crystal	symmetry	system	method	remark	result
Y$_{2}$Au$_{2}$Sn(101) surface	P4$_{2}$/mnm	10.7 Å thick layer	r2SCAN	-	mean distance to the nearest neighbour 2.886 Å; distance between the film's outermost nuclei 9.245 Å; shortest distance between two atoms 2.812 Å
HfB(001) surface	Cmcm	8.0 Å thick layer	r2SCAN	-	mean distance to the nearest neighbour 2.118 Å; distance between the film's outermost nuclei 6.558 Å; shortest distance between two atoms 1.776 Å
W$_{2}$Mo$_{13}$(110) surface	P$\bar{1}$	8.4 Å thick layer	r2SCAN	doubtful: a label or description may not fit the structure that was computed	mean distance to the nearest neighbour 2.582 Å; distance between the film's outermost nuclei 7.714 Å; shortest distance between two atoms 2.490 Å
Hf$_{2}$MnRh	-	(110) thin film, thickness ≈ 9 Å, Cu substituted for the outermost Mn	PBEsol	-	mean distance to the nearest neighbour 2.682 Å; height between the outermost atoms 6.819 Å; distance from a replaced site to the nearest atom of the rest of the film 2.690 Å
Ti6C5	C2/m	(110) surface, 8.7 Å film	r2SCAN	-	mean distance to the nearest neighbour 2.026 Å; distance between the film's outermost nuclei 7.791 Å; shortest distance between two atoms 1.953 Å
Zn$_{2}$ZrF$_{8}$(100) surface	C2/m	9.4 Å thick layer	HSE06	-	mean distance to the nearest neighbour 1.994 Å; distance between the film's outermost nuclei 7.424 Å; shortest distance between two atoms 1.968 Å
Ti$_{3}$CN$_{2}$(010) surface	Cmcm	12.7 Å thick layer	r2SCAN	-	mean distance to the nearest neighbour 2.079 Å; distance between the film's outermost nuclei 10.79 Å; shortest distance between two atoms 2.001 Å
CuSe2Cl	P21/c	sheet, 1 layer	r2SCAN+D3(BJ)	-	mean distance to the nearest neighbour 2.276 Å; height between the outermost atoms 2.864 Å; lattice constant a 4.848 Å; lattice constant b 7.587 Å
Sr$_{2}$Ag(110) surface	C2/m	12.0 Å thick layer	PBEsol	-	mean distance to the nearest neighbour 3.097 Å; distance between the film's outermost nuclei 10.94 Å; shortest distance between two atoms 2.853 Å
CoAg2Cu3	P-3m1	(10-10) surface, 9.2 Å film	PBEsol	-	mean distance to the nearest neighbour 2.491 Å; distance between the film's outermost nuclei 8.789 Å; shortest distance between two atoms 2.321 Å
Ca3STe2	P-3m1	(11-20) surface, 6.4 Å film	HSE06	-	mean distance to the nearest neighbour 2.964 Å; distance between the film's outermost nuclei 4.719 Å; shortest distance between two atoms 2.775 Å
CaCdPb	P-62m	(10-10) surface, 20.0 Å film	r2SCAN	-	mean distance to the nearest neighbour 3.088 Å; distance between the film's outermost nuclei 18.91 Å; shortest distance between two atoms 2.960 Å